DFT results

the gas-phase DEA channel TaF3(NH2) + e⁻ → TaF3⁻ + NH2 was studied in PBE0-D3(BJ)//ωB97X-D3(BJ) (remark: not checked against measurements), where its thermochemical threshold energy at 0 K equals 3.05 eV.